Within r2SCAN meta-GGA, Sr₂Pd₃ZnSb₄ in P4̄m2, No. 115 is found to have a mean Bader basin volume (Sr) of 19.8 Å³, a mean Bader basin volume (Pd) of 23.0 Å³, a mean Bader basin volume (Zn) of 17.1 Å³ and a mean Bader basin volume (Sb) of 27.8 Å³.
Within r2SCAN+rVV10, EuCd₂Sb₂ in P3̄m1, No. 164 is found to have a field gradient Vzz (Sb) of -1.96 ×10²¹ V/m², a field gradient's asymmetry (Sb) of 0.00, a quadrupole coupling size (Sb) of 25.7 MHz and a highest NQR line (Sb) of 7.72 MHz.
AgCu2F4 in C2/c was studied in r2SCAN meta-GGA, where its log moment slope with log volume equals 0.03 and its hydrostatic bulk modulus equals 48.8 GPa.
Within r2SCAN + SOC, Cs3AgSi4 in Pmmn is found to have a r2SCAN gap with the coupling of 1.39 eV.
Ca₃Pd₄Sn₇ in C2/m, No. 12 was studied in r2SCAN meta-GGA, where its mean Bader basin volume (Ca) equals 14.6 Å³, its mean Bader basin volume (Pd) equals 24.3 Å³ and its mean Bader basin volume (Sn) equals 25.6 Å³.
BaMgGa₂ in P2₁/m, No. 11 was studied in r2SCAN meta-GGA, where its states at the Fermi level per eV per atom of its element (Ba 5d) equals 0.46, its states at the Fermi level per eV per atom of its element (Ga 4s) equals 0.023 and its states at the Fermi level per eV per atom of its element (Ga 4p) equals 0.46.
Within r2SCAN+rVV10, Sn-119 Moessbauer spectrometry of Sn₃(P₂O₇)₂ in P1̄, No. 2 is found to have a mean isomer shift against CaSnO3 or SnO2 of 2.25 mm/s.
GdNiBC in P4/nmm was studied in r2SCAN meta-GGA, where its reflectance (450 nm) equals 45 %, its reflectance (550 nm) equals 49 %, its reflectance (633 nm) equals 48 % and its reflectance (650 nm) equals 47 %.
CsGeClF₂ in P2₁/m, No. 11 was studied in r2SCAN+rVV10, where its energy above hull equals 61 meV/atom, its cohesive energy equals 3.90 eV/atom and its density equals 3.71 g/cm³.
Within r2SCAN meta-GGA, LaIrAl₄ in Pmma, No. 51 is found to have a permittivity at 633 nm (ε1) of 4.4 and a permittivity at 633 nm (ε2) of 29.
Within r2SCAN meta-GGA, Hf9Re4Fe in P63/mmc is found to have an electrons per atom (filled shells, Hf 5d) of 3.0, a band centre from the Fermi level (filled shells, Hf 5d) of -1.85 eV, an electrons per atom (filled shells, Re 5d) of 6.0, a band centre from the Fermi level (filled shells, Re 5d) of -2.61 eV, an electrons per atom (filled shells, Fe 3d) of 7.0 and a band centre from the Fermi level (filled shells, Fe 3d) of -1.54 eV.
Within r2SCAN shifted to the HSE06 gap, RbNa₃WO₅ in C2/m, No. 12 is found to have an onset of direct absorption at 1 per μm of 5.39 eV, a calculated onset above band gap of 0.05 eV, an onset of direct absorption at 10 per μm of 5.66 eV, a direct absorption at 589 nm of 0.00 per μm and an efficiency of an ideal solar cell 0.5 μm thick by direct absorption of 0.0 %.
Li3FeO4 in P2/c was studied in r2SCAN+U, where its bulk over shear modulus equals 1.34, its longitudinal sound speed equals 7.58 km/s, its transverse sound speed equals 4.63 km/s, its mean sound speed equals 5.11 km/s, its Debye temperature equals 756 K and its minimum lattice thermal conductivity equals 2.3 W/(m K).
Within r2SCAN + SOC, ScGaAl2S6 in C2/c is found to have a valence spin splitting of 0.00 meV, a valence spin splitting coefficient α of 0.00 eV Å, a conduction spin splitting of 0.00 meV and a conduction spin splitting coefficient α of 0.00 eV Å.
Within r2SCAN meta-GGA, CrPd₈ in I4/mmm, No. 139 is found to have a log moment slope with log volume of 0.81 and a hydrostatic bulk modulus of 178 GPa.
KPb₂MnBr₈ in P2/m, No. 10 was studied in r2SCAN+U+rVV10, where its volume equals 33.4 Å³ per atom.